First-principles data

PbTc2O6 (R-3m) by DFT (r2SCAN) -> NN Tc–O separation 1.88 Å, NN Pb–O separation 2.31 Å
RbGeAs (R3m) by r2SCAN+rVV10 -> NN Ge–As separation 2.55 Å, NN Rb–As separation 3.41 Å
Nb-Ir-Pt compound Nb3IrPt2 (P4/mmm) by DFT (r2SCAN) -> NN Nb–Ir separation 2.78 Å, nearest-neighbour Nb–Nb distance 2.82 Å, nearest-neighbour Pt–Pt distance 2.82 Å
scandium ruthenium rhodium silicide (ScRuRhSi) (F-43m) by DFT (r2SCAN) -> NN Ru–Si separation 2.63 Å, NN Sc–Rh separation 2.63 Å, NN Sc–Ru separation 2.63 Å
Sc4GaSe2S (P2/m) by DFT (r2SCAN) -> NN Sc–Ga separation 2.64 Å, NN Sc–S separation 2.65 Å, NN Sc–Se separation 2.75 Å
PuWB3 (P21/m) by DFT (r2SCAN) -> nearest-neighbour B–B distance 1.80 Å, NN W–B separation 2.30 Å, NN Pu–B separation 2.66 Å
Mn-Ni-Pd compound Mn2Ni9Pd (P4/mmm) by DFT (r2SCAN) -> NN Mn–Ni separation 2.50 Å, nearest-neighbour Ni–Ni distance 2.50 Å, NN Ni–Pd separation 2.52 Å
Ta5Ge3B (P63/mcm) by DFT (r2SCAN) -> NN Ta–B separation 2.30 Å, nearest-neighbour Ta–Ta distance 2.66 Å, NN Ta–Ge separation 2.69 Å
La-Ag-Zn compound LaAg2Zn2 (I4/mmm) by DFT (r2SCAN) -> nearest-neighbour Zn–Zn distance 2.52 Å, NN Ag–Zn separation 2.65 Å, NN La–Zn separation 3.30 Å
potassium tin sulfide (K2SnS2) (P21/c) by r2SCAN+rVV10 -> NN Sn–S separation 2.55 Å, NN K–S separation 3.13 Å
Rh-Ir-Pt compound Rh3Ir3Pt (R-3) by DFT (r2SCAN) -> nearest-neighbour Ir–Ir distance 2.68 Å, NN Rh–Ir separation 2.69 Å, NN Ir–Pt separation 2.72 Å
Y4RhAl12 (Im-3m) by DFT (r2SCAN) -> NN Rh–Al separation 2.46 Å, nearest-neighbour Al–Al distance 2.83 Å, NN Y–Al separation 3.04 Å
La-Ru-Ga compound La6RuGa3 (P21/c) by DFT (r2SCAN) -> NN La–Ru separation 2.78 Å, NN La–Ga separation 2.95 Å
KCu2CrCl8 (P-1) by r2SCAN+U+rVV10 -> NN Cu–Cl separation 2.28 Å, NN Cr–Cl separation 2.34 Å, NN K–Cl separation 3.22 Å
thallium silver vanadium chloride (Tl2AgVCl6) (C2/m) by r2SCAN+U+rVV10 -> NN V–Cl separation 2.39 Å, NN Ag–Cl separation 2.67 Å, NN Tl–Cl separation 3.22 Å
Sb2TeSe2 (Pnma) by r2SCAN+rVV10 -> NN Sb–Se separation 2.61 Å, NN Sb–Te separation 2.80 Å